{"formula": "AgCu2TaTe4", "sg": "I-42m, #121", "case": "spin-restricted", "xc": "r2SCAN+rVV10", "calculated minimum vertical gap between the valence and conduction bands [eV]": 0.43}
{"formula": "Sc3Ni4Ge4", "sg": "Immm", "xc": "anisotropic Eliashberg theory in r2SCAN", "anisotropic Eliashberg Tc (r2SCAN, with any spin-orbit correction) [K]": 0.0}
{"formula": "ordered Ba0.5Ca1.5LaSbO6", "sg": "P1, #1", "xc": "r2SCANh", "static k value": 17.6}
{"formula": "Mg2InSbO6", "sg": "R3", "xc": "HSE06", "calculated minimum vertical gap between the valence and conduction bands [eV]": 4.27, "calculated density [g/cm³]": 5.67, "E_compound − E_competing phases [meV per atom]": -3, "experimental value": "Mg2InSbO6 (rhombohedral Mg3TeO6 type, R-3): density = 5.43 g/cm³ (X-ray density)"}